crystal  symmetry  method  remark  electron effective mass [m₀]
WSSe  P-6m2  LDA  doubtful  0.46